Simulation summary

* NiAs-type cobalt(II) selenide: r2SCAN relative change in cell parameter a (%) for a relative volume change of 1% 0.36, axial strain ε_c (%) at a volume strain of 1% 0.27
* Cr3KO8 (C2/m): r2SCAN+U relative change in cell parameter a (%) for a relative volume change of 1% 0.48, percent change in lattice parameter b per 1% change in volume 0.02, axial strain ε_c (%) at a volume strain of 1% 0.47
* LaSiBO5 stillwellite (P31): r2SCAN relative change in cell parameter a (%) for a relative volume change of 1% 0.43, axial strain ε_c (%) at a volume strain of 1% 0.13
* Ga2Yb (P63/mmc): r2SCAN relative change in cell parameter a (%) for a relative volume change of 1% 0.24, axial strain ε_c (%) at a volume strain of 1% 0.53